[DFT-r2SCAN] PdTa3 (space group Pm-3n, no. 223) (remark: doubtful: the average over energy may be far from the value at the Fermi level itself, and can even change the other way): electronic density of states near the Fermi level (within about 0.4 eV) = 0.956 states/eV per atom
[DFT-HSE06] Ba3In5 (space group P63/mmc), neutral In-on-Ba antisite (18-fold site), 32-atom cell: electronic density of states near the Fermi level (within about 0.4 eV) = 0.459 states/eV per atom
[r2SCAN+rVV10+SOC] Sc4GeS2 (space group P21/m, no. 11): electronic density of states near the Fermi level (within about 0.4 eV) = 0.591 states/eV per atom
[DFT (LDA)] Y4Ni3Bi8 (space group P-4m2), neutral Ni vacancy (site 3 of 3), 30-atom cell: electronic density of states near the Fermi level (within about 0.4 eV) = 0.589 states/eV per atom
[BEEF-vdW] famatinite Cu3SbS4 (space group I-42m, no. 121): electronic density of states near the Fermi level (within about 0.4 eV) = 0.294 states/eV per atom
[DFT-PBEsol] Ga2PdPtTi2 (space group P-6m2, no. 187), germanium dopant on a gallium site (next to 3 Pd, 2 Pt and 6 Ti), 1 in 12: electronic density of states near the Fermi level (within about 0.4 eV) = 0.681 states/eV per atom
[DFT-PBEsol] Ra2YOsO6 (space group I4/mmm) (remark: not the ground state; doubtful: the moment doesn't fit the electron count, so bands are partly filled on this k-mesh): electronic density of states near the Fermi level (within about 0.4 eV) = 0.292 states/eV per atom, near-E_F spin polarization = 38.42 %, largest atomic spin magnetic moment = 1.371 Bohr magnetons
[MS-PBEl] Rh3MgB (space group Amm2, no. 38), neutral magnesium-on-rhodium antisite (14-fold site), 30-atom cell: electronic density of states near the Fermi level (within about 0.4 eV) = 0.585 states/eV per atom
[GAM] CoIr3La2Si4 (space group P-4m2, no. 115), zirconium dopant on a lanthanum site, 1 in 6: electronic density of states near the Fermi level (within about 0.4 eV) = 0.503 states/eV per atom
[DFT-HSE06] AlIn4PSb4 (space group R3m, no. 160), neutral vacancy on the antimony sublattice (site 3 of 4), 30-atom cell: electronic density of states near the Fermi level (within about 0.4 eV) = 0.099 states/eV per atom
[DFT-HSE06] InScTe2 (space group R3m, no. 160), bismuth dopant on a tellurium site (site 1 of 2), 1 in 14: electronic density of states near the Fermi level (within about 0.4 eV) = 0.110 states/eV per atom
[DFT-r2SCAN] Ga4NiRh3Ca2 (space group P-4m2, no. 115): electronic density of states near the Fermi level (within about 0.4 eV) = 0.376 states/eV per atom